DFT-LDA run on TiCl3 in C2/c, sheet, 1 layer finished: electronic density of states near the Fermi level (within about 0.2 eV) = 0.871 states/eV per atom, electron spin polarization in an energy window around EF = 99.88 %, maximum spin magnetic moment on a single atom = 0.890 μ_B